Calculated properties

## CH3N(CH2)CHC(CH2)O adsorbed on δ-Ni2Si(100) (b < a < c setting) with Ni termination
rev-vdW-DF2 results
remark: this method missed its lab check
formation energy ΔE_f with respect to gaseous CH4, H2O, NH3 and H2: 4.86 eV

## the gas-phase ion-pair formation e⁻ + AuMe(PH3) → AuMe⁻ + PH3⁺ + e⁻
B2GP-PLYP-D3(BJ)//ωB97X-D3(BJ) results
remark: not checked against measurements
thermochemical threshold at 0 K: 10.64 eV

## 2H-tungsten diselenide, P_i defect, each chemical potential set to the energy per atom of the pure element
r2SCAN+rVV10 with HSE06 band edges results
remark: a lower state may be missing; not checked against measurements
formation energy for E_F in the middle of the band gap: 2.57 eV
favored charge state for the Fermi level at the gap center: -1 e

## hydrogenated amorphous silicon carbon nitride (SiCN:H) with 39 at.% H (model composition Si36N22C28H54), reaction Si-H + HBr → Si-Br + H2 of one molecule with one Si-H bond, at one 1.49 Å bond picked for a low product, with the attacked Si bonded to 1 H and 3 N, and the leaving H to 1 Si, at the transition state
r2SCAN+rVV10 results
remark: the glass is a bond-switching model; other bonds change too
Bader atomic charge Q of the attacked silicon centre: 2.96 e
net atomic charge of the leaving H from Bader analysis: -0.16 e
q_Bader(Br of the molecule): -0.70 e
Bader charge on the transferred H atom: 0.11 e

## dehydrated amorphous SiO2 with strained, exposed Si sites and 1.4 free OH/nm², C atom (in C6H15O3Si; bonded to 3 H and C; one of 3 alike) of reacted Si(OEt)4 (split into C6H15O3Si (on O) and C2H5O (on Si)), surface concentration Γ = 0.69 nm⁻²
r2SCAN+rVV10 results
remark: one small patch, and a learned potential made the glass; the surface is metastable, as it has a lower form; other products may be lower
C–H bond length: 1.09 Å
C–C bond length: 1.51 Å
z coordinate relative to the highest non-hydrogen atom of the slab without adsorbate: 1.3 Å

## MgO (Fm-3m), Nb on Mg's site, neutral, 3 unpaired electrons, 1e20 defects/cm³, 300 K, relaxation-time approximation
r2SCAN + T-matrix and Boltzmann transport results
remark: this method missed its lab check; leaves out scattering by the defect's spin or reorientation
phonon frequency at 50% cumulative lattice thermal conductivity: 6.1 THz
mean free path below which phonons carry 50% of the heat: 25 nm

## dissociation of adsorbed CHNH2 into CNH2* and H* on Si-terminated Mo3Si(110)
rev-vdW-DF2 results
remark: not checked against measurements
reaction energy E_rxn, non-interacting separate adsorbates: 0.57 eV

## t-ZrO2 (space group P42/nmc) co-doped with 6.25% La and 6.25% Al on cation sites plus 3.12% compensating V_O per O site, relaxed lattice parameters and positions (zero stress), one Zr28La2Al2O62 SQS, no configurational averaging
HSE06 results
remark: not checked against measurements; the tetragonal cell is distorted, and is tetragonal only on average
min(a_pc, b_pc, c_pc): 5.109 Å
pseudocubic lattice parameter b_pc, with a_pc ≤ b_pc ≤ c_pc: 5.116 Å
long-axis lattice parameter of the pseudocubic cell: 5.180 Å

## Rh self-diffusion along the coincidence interface of Rh(111) with N-terminated WC-type TaN(0001), 16:13 heterointerface supercell, azimuthal angle 13.9°, misfit strain of 1.5% and 1.5% accommodated in TaN
r2SCAN results
remark: this method missed its lab check; an idealized interface; may depend on the cell's width
change in diffusion activation energy from bulk to boundary (direction of lowest activation energy): -1.86 eV

## wurtzite AlN (P63mc), Cd on Al's site, charge -1
r2SCAN results
remark: such values missed their lab check, which had only other elements
initial-state ΔE_B(Al 2p) w.r.t. perfect crystal (avg. of 8 atoms at r = 3.1 Å from defect center, lower-valued of 2 site types at this r): -0.64 eV
initial-state Al 2p core-level binding energy shift relative to the pristine crystal, averaged over 4 atoms at 3.1 Å from the defect center (higher value of 2 inequivalent site types at that distance): -0.56 eV

## formation of [Ni(N2H4)(H2O)5]²⁺ from [Ni(H2O)6]²⁺ and N2H4 in aqueous solution with release of H2O, ligand, in any protonation state: hydrazine
ωB97M-V/SMD//B3LYP-D4 with 12 explicit outer waters results
remark: this method missed its lab check; the method's mean absolute error on like measurements is 1.8 log units
log10 of the complex formation constant at 25 °C: 4.5
standard Gibbs energy of reaction (Δ_rG°) at 25 °C: -25.9 kJ/mol

## monoclinic tantalum trisulfide, r2SCAN-optimized geometry with lattice parameters b < a < c
r2SCAN+SOC + Boltzmann transport with a constant mean free path results
remark: not checked against measurements; without dispersion, so weakly bound layers or chains may lie too far apart
three-axis average of the transverse orbital MR at a field-mean free path product of 100 T nm: 2.1 %
three-axis average of the transverse orbital MR at a field-mean free path product of 1000 T nm: 140 %
longitudinal orbital MR ratio [ρ(B) − ρ(0)]/ρ(0) at Bℓ = 100 T nm, three-axis mean: 0.58 %
longitudinal orbital MR ratio [ρ(B) − ρ(0)]/ρ(0) at Bℓ = 1000 T nm, three-axis mean: 24 %